crystal & symmetry & case & functional & remark & result & measured \\
\hline
Co3Ni2Si10 & Immm & +1% biaxial strain in the (001) plane & MACE-MPA-0 (machine-learned potential) & - & volume 13.3 Å³ per atom & - \\
NiClI & - & nanosheet, -0.5% biaxial strain in its plane & PBEsol & - & net magnetic moment 0.65 μB per atom & - \\
Hf$_{2}$TiGeO$_{8}$ & No. 8 & +1% biaxial strain in the (001) plane & r²SCAN & - & lattice constant a 12.66 Å; lattice constant b 3.886 Å; lattice constant c 6.684 Å; density 6.397 g/cm³; mean distance to the nearest neighbour 1.903 Å; shortest distance from O to its first shell of neighbours 1.743 Å & - \\
RbLaS2 & R-3m & +2.4% biaxial strain in the (10-10) plane & r²SCAN & - & energy relative to the unstrained cell 8.054 meV/atom; mean in-plane stress, positive in tension 1.684 GPa & - \\
VBN$_{2}$ & No. 187 & - & LDA & not the ground state; doubtful: it relaxed to a cell whose proportions differ from the given one's by over 8% & formation energy -0.18 eV per atom & - \\
BaPbTi$_{2}$O$_{6}$ & No. 25 & +1.6% biaxial strain in the (010) plane, other dimensions held & HSE06 & - & calculated band gap 3.32 eV & - \\
PtNi$_{3}$Al$_{4}$ & No. 6 & +2% uniaxial strain along [010] & PBE & - & density of states within about 0.2 eV of the Fermi level 0.371 states/eV per atom; energy relative to the unstrained cell 3.328 meV/atom; uniaxial stress, positive in tension 3.986 GPa & - \\
BaSc$_{2}$NbO$_{6}$ & No. 155 & - & MACE-MPA-0 (machine-learned potential) & - & formation energy -2.99 eV per atom & - \\
BiAlNb$_6$ & Pm$\bar{3}$, no. 200 & - & optB88-vdW & doubtful: it includes the strain energy of another functional's geometry & formation energy 0.03 eV per atom & - \\
Mn2S2Se & - & sheet, on the lattice of Ti2S2Se & PBE & - & calculated band gap 0.00 eV & - \\
ordered PbS$_{0.25}$Se$_{0.75}$ & No. 187 & - & r²SCAN & - & mean electron effective mass 0.28 electron masses & - \\
BaSrTi$_{2}$O$_{6}$ & No. 6 & - & GW (G0W0@PBE) & - & calculated band gap 3.57 eV & Ba0.5Sr0.5TiO3 (alloy, Pm-3m): optical gap 3.2 eV (film, spin-coated at 8000 rpm on Si(100), annealed 850 C, reflectance Tauc plot) \\
VSnS$_{4}$ & No. 65 & - & rSCAN & - & calculated band gap 0.00 eV & - \\
Y2ScIn3N6 & C2 & - & PBEsol & - & mean electron effective mass 0.17 electron masses & - \\
MnS & No. 119 & -2% biaxial strain in the (001) plane & PBE & - & largest spin moment on one atom 3.833 μB; energy relative to the unstrained cell 3.112 meV/atom; mean in-plane stress, positive in tension -1.225 GPa & unstrained MnS (α, Fm-3m): ordered moment 5 μB (for Mn, low temperature, neutron diffraction) \\
α-quartz SiO2 & P3221 & +1% biaxial strain in the (0001) plane & r²SCAN+D3(BJ)-ATM & - & energy relative to the unstrained cell 0.751 meV/atom; mean in-plane stress, positive in tension 0.935 GPa & - \\